Simulation summary

At the r2SCAN meta-GGA level, a Ga atom (bonded to 5 O at 1.88 to 1.98 Å) in amorphous multicomponent oxide with In, Ga and Zn cations in a mole ratio of 1:4:1 (quenched sample no. 4, free of defects) (remark: such values missed their lab check; a learned potential made the glass; the sign means little, as η is near 1) shows a quadrupole coupling C_Q of ⁷¹Ga of 14.8 MHz and a field-gradient asymmetry η of 0.99.
At the r²SCAN on r²SCAN+rVV10 geometries level, an O atom (in HO2; bonded to O, and to 2 Zn of the surface) of the adsorbed product of the step OH* + H2O2 → OOH* + H2O on ZnO(0001) (wurtzite, hydroxylated, 5.6 bridging OH/nm²) (0.92 nm⁻² coverage) (remark: the slab has an unscreened polarization field; the product may have lower forms) shows a Bader charge of O (ground state) of -0.65 e.
At the r²SCAN on HSE06 geometries level, a hydrogen–hydrogen defect pair (H$_{\mathrm{i}}$–H$_{\mathrm{i}}$) in c-BN (charge +1, spin 1/2, about C3v symmetry, nucleus: N with 1 H at 0.98 Å and 3 B at 1.54 Å, 3.71 Å from the atom with the most spin) (remark: this charge is never the stable one) shows a quadrupole coupling eQVzz/h of ¹⁴N of 1.59 MHz and a net spin on the atom (in its Voronoi cell) of 0.018 electrons.
At the ωB97X-D3(BJ) level, the gas-phase oxidative addition Mo(CH2CHCHCH2)2 + NH3 → MoH(CH2CHCHCH2)2(NH2) shows a Hirshfeld charge on the Mo in the first reactant of 0.45 e, a N-H distance (reacting bond in the second reactant) of 1.01 Å, a N-H Mayer bond order (reacting bond in the second reactant) of 1.00 and a Hirshfeld charge on the N in the second reactant of -0.33 e.
At the PBEsol ΔSCF on r²SCAN+rVV10 geometries level, a surface Ti atom (bonded to 4 O, and to O of the adsorbate; 1.4 Å below the adsorbate-free surface's top heavy atom) beside adsorbed atomic O on hydroxylated anatase TiO$_2$(001) surface (4.7 terminal OH/nm²) (0.78 nm⁻² coverage) (remark: the real surface's full reconstruction is left out; a bond of the surface opens; less sure for a transition metal in a compound) shows a core-level Ti 2p3/2 binding-energy shift (relative to the substrate's own line) of -0.34 eV.
According to r²SCAN+rVV10, the etch step H(g) → H (on the site's own Si), with the surface's Si-C parted (the first reaction of H• near the Si-O back bond of (*CH2)2(*O)SiF; CH2 in place of two of the site's O neighbours) on α-cristobalite SiO$_2$(101) at a single-silanol coverage of 4.9 groups/nm² (supercell cross-section 1.63 nm²) has a zero-point correction to the activation barrier (from the adsorbed state) of 0.09 eV, a zero-point correction to the transition-state energy (relative to the separated reactants) of 0.11 eV, a zero-point correction to the adsorption energy before reaction of 0.02 eV and a zero-point correction to the reaction energy (from the separated reactants to the product) of 0.16 eV.
At the r²SCAN+rVV10//rev-vdW-DF2 level, HCOOH* → HCO* + OH* on Mo(110) precovered with 6.2 O atoms/nm² (cell cross-section 1.12 nm^2) (remark: not checked against measurements) shows a reaction energy (each species adsorbed separately) of -1.48 eV.
According to r²SCAN-D4//ωB97X-D3(BJ), the gas-phase dissociative electron attachment e⁻ + Fe(chd)(CO)3 → Fe(chd)(CO)2⁻ + CO (chd: 1,3-cyclohexadiene) (remark: not checked against measurements; the double hybrid and the other functionals disagree) has a thermochemical threshold energy at 0 K of 0.41 eV.